First-principles data

formula  space group  case  theory  result
CaRhCoP2  I-4m2  -  SevenNet-0 (machine-learned potential)  lowest optical phonon at the zone centre (negative if imaginary) 107.6 cm⁻¹
tetragonal NaZn2GaO4  I-42m, no. 121  (110)-plane biaxial strain: +2%  r²SCAN  lowest optical phonon at the zone centre (negative if imaginary) 143.3 cm⁻¹; mean electronic relative permittivity 3.619; long-wavelength refractive index (mean over directions) 1.902
tetragonal Li2TlPO4  I-42m, no. 121  -0.5% [100] uniaxial strain  PET-MAD-S 1.6 (machine-learned potential)  lowest optical phonon at the zone centre (negative if imaginary) 46.39 cm⁻¹
monoclinic CsGaBr3  C2/m, no. 12  -  PET-OMat-S (machine-learned potential)  lowest optical phonon at the zone centre (negative if imaginary) 24.16 cm⁻¹